Computed values

When Ga-1212 (Sr₂YCu₂GaO₇) is calculated with r2SCAN, the number of electrons in occupied 4d states per Y atom is 1.2, the occupied Y 4d band center relative to the valence band maximum is -3.93 eV, the number of electrons in occupied 3d states per Cu atom is 9.2, the occupied Cu 3d band center relative to the valence band maximum is -2.71 eV, the number of electrons in occupied 4s states per Ga atom is 0.5 and the occupied Ga 4s band center relative to the valence band maximum is -6.04 eV.
When FeSn2O2Cl2 in C2/m is calculated with r2SCAN+U+rVV10, the number of electrons in occupied 3d states per Fe atom is 6.2, the occupied Fe 3d band center relative to the valence band maximum is -3.35 eV, the number of electrons in occupied 5s states per Sn atom is 1.7, the occupied Sn 5s band center relative to the valence band maximum is -4.39 eV, the number of electrons in occupied 5p states per Sn atom is 1.1 and the occupied Sn 5p band center relative to the valence band maximum is -3.27 eV.
We ran r2SCAN on Sc2HfAl9 in P4/mmm and found that its number of electrons in occupied 3d states per Sc atom is 2.2, its barycentre of the filled part of the Sc 3d band referenced to the Fermi energy is -2.19 eV, its number of electrons in occupied 5d states per Hf atom is 3.6, its barycentre of the filled part of the Hf 5d band referenced to the Fermi energy is -2.86 eV, its number of electrons in occupied 3p states per Al atom is 2.2 and its barycentre of the filled part of the Al 3p band referenced to the Fermi energy is -3.86 eV.
When C12H12Cl2CuN4O10 in P-1 is calculated with r2SCAN+rVV10, the number of electrons in occupied 2p states per N atom is 3.8, the occupied N 2p band center relative to the valence band maximum is -5.56 eV, the number of electrons in occupied 1s states per H atom is 0.6, the occupied H 1s band center relative to the valence band maximum is -6.64 eV, the number of electrons in occupied 3p states per Cl atom is 1.4 and the occupied Cl 3p band center relative to the valence band maximum is -8.00 eV.
We ran r2SCAN on ScMnAl in Amm2 and found that its number of electrons in occupied 3d states per Sc atom is 1.9, its barycentre of the filled part of the Sc 3d band referenced to the Fermi energy is -1.45 eV, its number of electrons in occupied 3d states per Mn atom is 5.6, its barycentre of the filled part of the Mn 3d band referenced to the Fermi energy is -2.84 eV, its number of electrons in occupied 3p states per Al atom is 2.7 and its barycentre of the filled part of the Al 3p band referenced to the Fermi energy is -2.90 eV.
When CsAgPb₂Cl₆ in P1 is calculated with r2SCAN+rVV10, the number of electrons in occupied 5p states per Cs atom is 6.0, the occupied Cs 5p band center relative to the valence band maximum is -7.24 eV, the number of electrons in occupied 4d states per Ag atom is 9.9, the occupied Ag 4d band center relative to the valence band maximum is -1.65 eV, the number of electrons in occupied 6s states per Pb atom is 2.0 and the occupied Pb 6s band center relative to the valence band maximum is -6.43 eV.
When LaMgRuIn₃ in Pmma is calculated with r2SCAN, the number of electrons in occupied 5s states per In atom is 1.1, the barycentre of the filled part of the In 5s band referenced to the Fermi energy is -5.75 eV, the number of electrons in occupied 5p states per In atom is 2.2 and the barycentre of the filled part of the In 5p band referenced to the Fermi energy is -2.67 eV.
When Cs2LiGdAt6 in Fm-3m is calculated with r2SCAN+rVV10, the number of electrons in occupied 6p states per At atom is 5.5 and the occupied At 6p band center relative to the valence band maximum is -1.41 eV.
We ran r2SCAN on Bi₁₂GeO₂₀ in I23 and found that its number of electrons in occupied 6s states per Bi atom is 1.7, its occupied Bi 6s band center relative to the valence band maximum is -8.10 eV, its number of electrons in occupied 6p states per Bi atom is 1.4, its occupied Bi 6p band center relative to the valence band maximum is -3.34 eV, its number of electrons in occupied 4s states per Ge atom is 0.5 and its occupied Ge 4s band center relative to the valence band maximum is -6.42 eV.
We ran r2SCAN on YF3 in P63/mmc and found that its number of electrons in occupied 4d states per Y atom is 0.9, its occupied Y 4d band center relative to the valence band maximum is -2.73 eV, its number of electrons in occupied 2p states per F atom is 5.6 and its occupied F 2p band center relative to the valence band maximum is -1.82 eV.
We ran r2SCAN on La₃YGa₄ in P4/mmm and found that its number of electrons in occupied 4s states per Ga atom is 1.2, its barycentre of the filled part of the Ga 4s band referenced to the Fermi energy is -5.98 eV, its number of electrons in occupied 4p states per Ga atom is 2.0 and its barycentre of the filled part of the Ga 4p band referenced to the Fermi energy is -1.57 eV.
When Mo4Ir5Zn in P4/mmm is calculated with r2SCAN, the number of electrons in occupied 4d states per Mo atom is 5.2, the barycentre of the filled part of the Mo 4d band referenced to the Fermi energy is -3.04 eV, the number of electrons in occupied 5d states per Ir atom is 7.9, the barycentre of the filled part of the Ir 5d band referenced to the Fermi energy is -3.37 eV, the number of electrons in occupied 3d states per Zn atom is 9.9 and the barycentre of the filled part of the Zn 3d band referenced to the Fermi energy is -7.25 eV.
We ran r2SCAN on SrCu₆Zn₆ in Immm and found that its number of electrons in occupied 3d states per Cu atom is 9.8, its barycentre of the filled part of the Cu 3d band referenced to the Fermi energy is -3.24 eV, its number of electrons in occupied 3d states per Zn atom is 10 and its barycentre of the filled part of the Zn 3d band referenced to the Fermi energy is -7.61 eV.
When YSc₂MgRh₄ in R3̄m is calculated with r2SCAN, the number of electrons in occupied 4d states per Y atom is 2.2, the barycentre of the filled part of the Y 4d band referenced to the Fermi energy is -2.77 eV, the number of electrons in occupied 3d states per Sc atom is 1.7, the barycentre of the filled part of the Sc 3d band referenced to the Fermi energy is -2.48 eV, the number of electrons in occupied 4d states per Rh atom is 8.5 and the barycentre of the filled part of the Rh 4d band referenced to the Fermi energy is -2.51 eV.
We ran r2SCAN on BaIr₂GaSi in P4/nmm and found that its number of electrons in occupied 4p states per Ga atom is 2.0, its barycentre of the filled part of the Ga 4p band referenced to the Fermi energy is -3.97 eV, its number of electrons in occupied 3p states per Si atom is 2.9 and its barycentre of the filled part of the Si 3p band referenced to the Fermi energy is -4.07 eV.
We ran r2SCAN on Sr₃IrCu in Pmmn and found that its number of electrons in occupied 5d states per Ir atom is 8.8, its barycentre of the filled part of the Ir 5d band referenced to the Fermi energy is -1.71 eV, its number of electrons in occupied 3d states per Cu atom is 9.9 and its barycentre of the filled part of the Cu 3d band referenced to the Fermi energy is -2.77 eV.